Within hybrid DFT (HSE06), La2Co2O5 (lanthanum cobalt oxide) (C2/c, monoclinic) is found to have a mean distance from Co to its 4 nearest neighbours of 1.961 Å.
MgCoCuO3 (magnesium cobalt copper oxide) (Pmn2_1, orthorhombic) was studied in DFT (r2SCAN), where its mean distance from Co to its 4 nearest neighbours equals 2.032 Å.